ordered Hf0.5Zr0.5O2 (space group #7), Y–C defect pair (Y_Zr–C_O), polar orthorhombic phase, Hf and Zr in alternate (001) planes, charge +1, at a 3-fold site of O, C1 symmetry, atom: the defect's C, with 2 O, 2 Hf and 1 Y as neighbours; DFT-r2SCAN; Einstein frequency along the stiffest axis (all other atoms fixed): 831 cm-1; Einstein wavenumber along the intermediate principal axis (all other atoms fixed): 623 cm-1; lowest vibrational wavenumber from the single-atom partial Hessian (all other atoms frozen): 545 cm-1
second TS in the aqueous Si-O bond-breaking reaction between H3PO4 and the SiF3-OSi(OH)3 cluster model of SiO2, 2 further explicit waters, etchant at 1 mol/L, associative path; at this point: Si-O forms; ωB97M-V/SMD//B3LYP-D4; WBI of the Si–O bond to the leaving group: 0.62; IAO charge on the central Si atom: 2.00 e; IAO charge on the leaving O: -1.03 e; Wiberg bond index (WBI) for the incipient Si–O bond: 0.09